1. ordered W₀.₇₅Mo₀.₂₅S₂ in P6̄m2, no. 187, under an applied pressure of 3 GPa: PBE+D3(BJ) hole eff. mass (directional harmonic avg.) 0.579 m₀
2. anatase TiO₂, biaxially strained by +3% in the (100) plane, cell otherwise fixed: r²SCAN (remark: doubtful) hole eff. mass (directional harmonic avg.) 1.548 m₀ [measured: unstrained TiO2 (anatase, I41/amd): hole mass 0.8 m_e (298 K)]
3. MgCdS2O8 in Amm2: GGA-PBEsol (remark: doubtful) hole eff. mass (directional harmonic avg.) 2.916 m₀
4. Zr3Ge3N8 in R3: GGA-PBEsol (remark: doubtful) hole eff. mass (directional harmonic avg.) 2.445 m₀
5. paraelectric SbSI in Pnma, no. 62, [010] axis strained by +2.4%, remaining dimensions unchanged: r2SCAN+D3(BJ) (remark: doubtful) hole eff. mass (directional harmonic avg.) 0.589 m₀
6. ordered MoS₁.₅Se₀.₅ in P2₁/m, no. 11, +0.5% uniaxial deformation along [010]: PBE+D3(BJ) hole eff. mass (directional harmonic avg.) 0.785 m₀, energy relative to the unstrained structure 0.230 meV/atom, uniaxial stress (tension positive) 1.001 GPa
7. SnGeSb₄Te₈, 2D sheet: GGA-PBEsol hole eff. mass (directional harmonic avg.) 0.354 m₀
8. h-BN, +1.5% uniaxial deformation along [11̄00]: GFN1-xTB (tight binding) (remark: doubtful) hole eff. mass (directional harmonic avg.) 1.265 m₀
9. ordered Ge₀.₂₅Si₀.₇₅O₂ in C2/m, no. 12: GLLB-SC hole eff. mass (directional harmonic avg.) 1.319 m₀
10. H₂NbSbO₆ in R3̄, no. 148: AM05 hole eff. mass (directional harmonic avg.) 1.054 m₀
11. GaAlO₃ in Pnma, no. 62, cell parameters taken from ScGaO₃: r²SCAN (remark: doubtful) hole eff. mass (directional harmonic avg.) 1.285 m₀
12. LaSb₅O₁₂ in R3̄m, no. 166: revPBE (remark: doubtful) hole eff. mass (directional harmonic avg.) 2.669 m₀
13. GaB₃N₄ in Imm2, no. 44, under an applied pressure of 3 GPa: GFN1-xTB (tight binding) (remark: doubtful) hole eff. mass (directional harmonic avg.) 1.577 m₀
14. ordered In₀.₅Ga₁.₅O₃ in Cm, no. 8: DFT-LDA (remark: doubtful) hole eff. mass (directional harmonic avg.) 3.810 m₀
15. pre-perovskite TiPbO₃ in I4/m, no. 87: GGA-PBE hole eff. mass (directional harmonic avg.) 1.214 m₀
16. chalcopyrite AlAgTe₂: DFT-LDA hole eff. mass (directional harmonic avg.) 0.208 m₀